r2SCAN-D4//ωB97X-D3(BJ) gives the gas-phase ligand exchange BCl(CH2CH3)2 + Zn(C2H5)2 → B(CH2CH3)3 + Zn(C2H5)Cl (remark: not checked against measurements) an activation enthalpy at 298 K (from separated reactants, singlet path) of -1.7 kJ/mol.
binary-encounter-Bethe (BEB) theory on Hartree-Fock orbitals with an ωB97M-V threshold gives gaseous CH2ClBr (name: bromochloromethane) (remark: this method missed its lab check) a peak total electron-impact ionization cross section of 9.74 Å².
r2SCAN ΔSCF on r2SCAN+rVV10 geometries gives an In atom (in CH3In; bonded to C, and to 3 Si and 3 Co of the surface) of reacted InMe3 (split into CH3In (on Co and Si), CH3 (on Co and Si) and CH3 (on Si)) on CoSi2(111) without adsorbates, its outer trilayer consisting of one Co plane between two Si planes (coverage 0.91 per nm²) (remark: its lab check passed, but had no case like this; its calibration, in a metal, may not carry over; other products may be lower) a core-level In 3d5/2 binding energy (from the Fermi level, calibrated to one measured line) of 443.92 eV.
DD-PBE0 on HSE06 geometries predicts that the N-N pair (N_O–N_O) in theta-Al2O3 (charge +1, spin 1/2, on the O site with 3 Al at a mean 1.79 Å and the O site with 3 Al at a mean 1.79 Å, about C2h symmetry, nucleus: O with 3 Al at 1.73 to 1.91 Å, 3.22 Å from the atom with the most spin, mean of 4 alike) (remark: this charge is never the stable one) has an isotropic ¹⁷O hyperfine coupling a of -0.27 MHz, an axial ¹⁷O hyperfine coupling b (A∥ = a + 2b) of -0.56 MHz, a quadrupole coupling eQVzz/h of ¹⁷O of 3.25 MHz and a net spin on the atom (in its Voronoi cell) of 0.002 electrons.
HSE06 ΔSCF on r2SCAN+rVV10 geometries predicts that a Cl atom (bonded to Ta; Cl-Ta 2.26 Å; one of 2 alike) of intact adsorbed TaCl5 on fluorinated monoclinic HfO2(-111), with 18.3 F per nm² (coverage 0.76 per nm²) (remark: its lab check passed, but had no case like this; the surface is metastable, as it has a lower form; partly dissociated, with a bond stretched by over 18%; a bond of the surface opens) has a core-level Cl 2p3/2 binding energy (from the vacuum level of the adsorbate-free surface, calibrated to one measured line) of 206.57 eV.
RPBE at r2SCAN's lattice gives Mg on Si's site next to interstitial F in 4H-SiC (P63mc) (4H polytype, charge -1, C1 but nearly Cs symmetry, local vibrational mode: the 2nd highest of 6 found about its light atoms, mostly of atoms other than the defect's F and Mg) (remark: the structure changed as it relaxed; further local modes may be missing; may lie within the host's longitudinal optical band) a harmonic wavenumber of 980 cm-1.
DFT-PBEsol predicts that Pt_3 on ML 1T-PtSe2 (lowest form found, unreacted with the surface) (remark: the same calculation in r2SCAN+rVV10 missed its lab check; rests on an intact structure that is metastable against reacting with the surface) has a binding energy per atom against isolated adatoms (positive if bound) of 0.58 eV, an energy to detach one atom as an isolated adatom of 1.11 eV and an energy per atom relative to the bulk metal of 2.16 eV.
r2SCAN+rVV10 predicts that Y-doped polar orthorhombic HfO2 (Pca2₁) with Y on 6.25% of cation sites and charge-compensating vacancies on 1.56% of O sites ((001) film at +3% biaxial strain, one quasi-random Hf30Y2O63 cell) has a mean in-plane stress (positive if tensile) of 11.2 GPa.
RPBE//rev-vdW-DF2 gives Ta(NH3)I* isomerization to Ta(NH2)(HI)* on ε-TaN(10-11) (N termination) (remark: the path's real top is probably higher; only an estimate, as no saddle converged) an activation barrier from the adsorbed reactant of 1.70 eV.
r2SCAN+rVV10 predicts that the reaction H2Se(g) → SeH* + H* (dissociative adsorption; SeH goes to the Ga atom and H to the P atom) at two bonded surface atoms (bare Ga and bare P) on clean (110) surface of GaP (1.25 nm² cell) (remark: its k-points omit Γ, so the gap may be too wide) has a highest occupied level of the slab (before the step, relative to vacuum) of -5.79 eV and a lowest unoccupied level of the slab (before the step, relative to vacuum) of -3.92 eV.
BEEF-vdW on rev-vdW-DF2 geometries predicts that an ordered monolayer of the thiol C11H25NS (R-SH → RS* + ½ H2, R = 11-aminoundecyl) on clean Mo(110) (4.09 molecules per nm², 2 per cell) (remark: not checked against measurements) has a reaction energy per molecule (from the uncoated surface and the gas, negative if favourable) of -2.97 eV and a work function of the uncoated surface of 4.80 eV.
rev-vdW-DF2 on r2SCAN+rVV10 geometries gives single Hf atom on free-standing ML 1H-MoSe2 with a pair of nearest-neighbour vacant Se columns (remark: not checked against measurements; leaving the opening costs more) a barrier to pass through the sheet from where it lands of 1.04 eV.